With PBEsol, we obtain for the (001) surface of HfMn4As2 (space group P42/mnm) (9.4 Å film) (remark: doubtful) a work function of 4.27 eV.